Formula & Symmetry & System & Method & Result \\
\hline
Ag1 Ge1 O5 Sb1 & C2/c & V_O, lattice site 4e (0, 0.08, 0.25), growth environment where the defect forms most readily & r²SCAN with HSE06 band edges & defect formation energy E^f for a mid-gap Fermi level 1.97 eV \\
Ag1 K1 Se1 & P4/nmm & (001) surface plane, K-terminated, with Se beneath & r²SCAN+rVV10 & shift of the outer K atoms toward the vacuum, relative to the slab midplane -0.01 Å \\